1. YAg2PS4 (space group C2/m): PBEsol heat of formation -0.6 eV per atom
2. AlBiO3 (space group Pmm2), at 12 GPa: LAK electronic density of states near the Fermi level (within about 0.2 eV) 0.332 states/eV per atom
3. Sn2SbBr (space group P-6m2): PBEsol bulk modulus K 38 GPa
4. Ta2AlLaO8 (space group C2), -1% (100) biaxial strain: PBE mean atomic volume 13 A^3/atom
5. Hf4SSe6Te (space group Pm), +2.4% (001) biaxial strain: PBE+D3(BJ) largest S–ligand distance in the first coordination shell 2.562 angstrom, strain perpendicular to the (001) plane -1.122 %
6. HfTi2CN2 (space group P-3m1): MS2 (remark: doubtful: it includes the strain energy of another functional's geometry) heat of formation -1.5 eV per atom
7. CoNiCu2 (space group P3m1), -0.8% biaxial strain in the (0001) plane: PBE electronic density of states near the Fermi level (within about 0.2 eV) 0.653 states/eV per atom, spin polarization around the Fermi energy -34.79 %, max. atomic spin moment ms 1.671 μ_B
8. CuScSrS3 (space group Cmcm): PBE hole effective mass mh* harmonically averaged over directions 0.582 mₑ
9. CoRu (space group Cmmm), at 6 GPa: MACE-MPA-0 (machine-learned potential) mean atomic volume 13 A^3/atom
10. Cr3Ta2Si (space group P6_3/mmc): PBE cell parameter a 4.861 angstrom, unit-cell edge length c 8.083 angstrom
11. NbTa2K3O9 (space group P4/mmm), strained +4.5% in shear between [100] and [001]: PBE0@PBE calculated lowest direct band-gap energy E_dir 4.629 eV
12. NbTaO5 (space group I4mm): CHGNet 0.3.0 (machine-learned potential) mean atomic volume 19 A^3/atom
13. Sc6SSe4Te4, sheet: LDA hole effective mass mh* harmonically averaged over directions 0.260 mₑ
14. 2H-CuScO2: HSE06 (remark: doubtful: the step to a band edge, which was taken from another method's bands, may not hold here) calculated bandgap energy 3.8 eV; vs observed: CuScO2 (phase not stated): band gap = 3.5 eV
15. WMnF6 (space group R-3): PW91 mean atomic volume 16 A^3/atom
16. TiSi4C5 (space group R3m), -2% (0001) biaxial strain: PBE electron effective mass m* 1.06 mₑ
17. Pb2ScSbO6 (space group P4/mmm), +3.6% (100) biaxial strain: HSE06 calculated bandgap energy 3.2 eV
18. In7P5As2 (space group C2), C2 order with 48% unlike pairs: SCAN hole effective mass mh* harmonically averaged over directions 0.110 mₑ
19. HfCo2Si2 (space group I4/mmm): PET-OMat-S (machine-learned potential) heat of formation -0.8 eV per atom
20. InAg3 (space group P-3m1), -1.2% (0001) biaxial strain: r2SCAN (remark: doubtful) average electron speed at the Fermi level 12.70 10⁵ m/s
21. SnZrBa2O6 (space group P4/mmm): PBE heat of formation -2.7 eV per atom
22. cubic CaTiO3 (space group Pm-3m): GW (G0W0@LDA) calculated lowest direct band-gap energy E_dir 3.933 eV; vs observed: CaTiO3 (orthorhombic perovskite, Pnma): smallest direct gap = 3.5 eV (Gamma-Gamma, approximate)
23. WMg6SO12 (space group R-3): PBEsol mean atomic volume 10 A^3/atom
24. Ti3SrBa2O9 (space group Cmmm), +2% (001) biaxial strain: MACE-MPA-0 (machine-learned potential) strain energy Es 9.558 meV atom⁻¹, average in-plane normal stress (+ tensile, − compressive) 5.729 GPa